First-principles data

Task: estimate the r²SCAN+U shifted to the HSE06 gap result for TlCeIn2Br6 [R3].
Answer: direct-transition absorption onset at α = 1 × 10⁴ cm⁻¹ 4.35 eV, theoretical absorption onset relative to the band gap 0.50 eV, direct-transition absorption onset at α = 10 × 10⁴ cm⁻¹ 5.51 eV, 589 nm absorption coefficient due to k-conserving transitions 0.00 per μm and ideal solar conversion efficiency of a 0.5 micron thick PV cell without phonon-assisted absorption 0.0 %

Q: What does r²SCAN+rVV10 give for Cs2PtSb2 [Cmcm]?
A: The average QTAIM charge of Cs is 0.72 e, the average QTAIM charge of Pt is -0.85 e and the average QTAIM charge of Sb is -0.30 e.

Q: What does r²SCAN+rVV10 give for Ga₂HgI₈Pb [C2/m]?
A: The nearest-neighbour bond length d(Ga–I) is 2.53 angstrom, the nearest-neighbour bond length d(Pb–I) is 3.26 angstrom and the nearest-neighbour bond length d(Hg–I) is 3.89 angstrom.

Task: estimate the r²SCAN+rVV10 result for Cs₄PaS₁₂U₃ [Im3̄m].
Answer: magnetic moment 0.00 μ_B/atom

Q: What does r²SCAN+rVV10 give for Y6IrSb2 [P-62m]?
A: The total spin moment M_spin with spin–orbit coupling (SOC) is 3.35 μB per formula unit.

Task: estimate the r²SCAN+rVV10 shifted to the HSE06 gap result for K2CeBiSe4 [P2/m].
Answer: n (λ = 589 nm, E nearly ⊥ ab) 2.31, refractive index at 589 nm for light polarized at 3° to a 2.50 and index of refraction along b at a wavelength of 589 nm 2.54

Task: estimate the HSE06 hybrid DFT result for C₁₇H₁₅ClN₂O₅ [P1̄].
Answer: theoretical electronic band gap 2.79 eV

Q: What does r²SCAN+U give for CrCsF₆Mn [P312]?
A: The ΔEf is -3.05 eV per atom.

Task: estimate the r2SCAN meta-GGA result for rubidium sesquioxide [P1].
Answer: magnetic polarization J 0.12 T and spin polarization at EF -100 %

Task: estimate the r2SCAN meta-GGA result for Ag₄S₅Ti [I4].
Answer: nearest-neighbour bond length d(Ti–S) 2.28 angstrom and nearest-neighbour bond length d(Ag–S) 2.54 angstrom

Q: What does r2SCAN meta-GGA give for Ni2Te3 [R-3c]?
A: The CIE L* is 83, the a* is 2, the CIELAB yellow-blue coordinate b* is 6 and the CIE 1976 a,b chroma is 6.

Task: estimate the r²SCAN+U result for O₁₃Si₄V₄ [P1̄].
Answer: theoretical minimum vertical gap between the valence and conduction bands 0.21 eV

Task: estimate the r2SCAN meta-GGA result for Y6GaSe2S3 [C2/m].
Answer: optical reflectivity R at 450 nm 32 %, optical reflectivity R at 550 nm 33 %, optical reflectivity R at 633 nm 38 % and optical reflectivity R at 650 nm 38 %

Q: What does r2SCAN meta-GGA give for Al₂Au₂Sn [I4/mmm]?
A: The CIE L* is 90, the a* is -2, the CIELAB yellow-blue coordinate b* is 3 and the CIE 1976 a,b chroma is 4.

Task: estimate the r²SCAN shifted to the HSE06 gap result for gadolinium pyrogermanate [P1].
Answer: direct-transition absorption onset at α = 1 × 10⁴ cm⁻¹ 5.70 eV, theoretical absorption onset relative to the band gap 0.18 eV, direct-transition absorption onset at α = 10 × 10⁴ cm⁻¹ 6.19 eV, 589 nm absorption coefficient due to k-conserving transitions 0.00 per μm and ideal solar conversion efficiency of a 0.5 micron thick PV cell without phonon-assisted absorption 0.0 %

Task: estimate the r²SCAN+U result for AmFeO₆Sr₂ [Fm3̄m].
Answer: hole effective density of states (Nv) at room temperature 1.6e+20 cm⁻³, splitting between the top valence band and the next same-spin band 0.19 eV and absolute energy difference between the majority- and minority-spin VBMs 0.93 eV